DFT results

r2SCAN+rVV10 predicts that the band of the O-H stretch of hydrogen-bonded OH bonded to Si (one mode per cell) at the reacting site after the step O-H* + MoOCl4 → O-MoOCl3* + HCl on α-cristobalite SiO2(101) with 4.9 single silanols per nm² (1.6 nm² cell) (remark: such values missed their lab check in r2SCAN+rVV10; the product may have lower forms; rough for a hydrogen-bonded group) has a ν_anh (Morse estimate) of 3460 cm⁻¹.